First-principles data

Within WC, the V_Ga^{0} defect (10-fold site) in Cu1 Ga5 (#140) (24-atom simulation cell) (remark: doubtful) is found to have a density of states within about 0.4 eV of the Fermi energy of 0.281 states/eV per atom.
A neutral Au-on-Pd antisite in Ca4Pd2Au (R-3m) (28-atom cell) was studied in r2SCAN+SOC, where its density of states within about 0.4 eV of the Fermi energy equals 0.499 states/eV per atom.
Within HSEsol, Hf2 S1 (#194) is found to have a density of states within about 0.4 eV of the Fermi energy of 0.317 states/eV per atom.
The Nb_Ti defect in Cr2 Si3 Ti3 (#193) (1 of 12 replaced) was studied in PBEsol, where its density of states within about 0.4 eV of the Fermi energy equals 0.808 states/eV per atom.
Within LDA, As1 Sb5 Y6 (#12) is found to have a density of states within about 0.4 eV of the Fermi energy of 0.171 states/eV per atom.
The Si_Ga defect (4-fold site) in Au2 Ga2 Y1 (#67) (1 of 12 replaced) was studied in PBEsol, where its density of states within about 0.4 eV of the Fermi energy equals 0.425 states/eV per atom.
Within HSE06, the Ag_Pt defect in Au2 Cu4 Pt1 (#139) (1 of 4 replaced) is found to have a density of states within about 0.4 eV of the Fermi energy of 0.231 states/eV per atom.
Within OFR2, Mo3 S6 Se2 Ti1 (#25) is found to have a density of states within about 0.4 eV of the Fermi energy of 0.354 states/eV per atom.
The V_La^{0} defect in Ga3 La1 Ru2 (#191) (36-atom simulation cell) was studied in r2SCAN+SOC, where its density of states within about 0.4 eV of the Fermi energy equals 0.739 states/eV per atom.
A neutral Sb-on-In antisite in InGa3N2Sb2 (R3m) (32-atom cell) was studied in HSE06, where its density of states within about 0.4 eV of the Fermi energy equals 0.169 states/eV per atom.
Within r²SCAN, Sb substituting for Se (site 3 of 4) in Ti2WMoSe8 (Imm2) (1 in 16) is found to have a density of states within about 0.4 eV of the Fermi energy of 0.322 states/eV per atom.
Within HISS, C6 Hf3 Nb1 Ta2 (#2) is found to have a density of states within about 0.4 eV of the Fermi energy of 0.213 states/eV per atom.
F substituting for S (next to 1 Mo and 2 Nb) in NbMo2ReS8 (Pmm2) (1 in 16) was studied in r2SCAN+D3(BJ)-ATM, where its density of states within about 0.4 eV of the Fermi energy equals 0.309 states/eV per atom.
A neutral Ge-on-Ni antisite in Ni3Ge (P63/mmc) (24-atom cell) was studied in HSE06, where its density of states within about 0.4 eV of the Fermi energy equals 0.370 states/eV per atom.
Co4 Cu4 Ru1 (#139) was studied in r²SCAN, where its density of states within about 0.4 eV of the Fermi energy equals 0.722 states/eV per atom, its spin polarisation near the Fermi level equals -55.89 % and its maximum local spin moment equals 1.999 μ_B.
The Au_V defect (12-fold site) in Se4 V5 (#87) (1 of 15 replaced) was studied in r2SCAN+SOC, where its density of states within about 0.4 eV of the Fermi energy equals 0.777 states/eV per atom.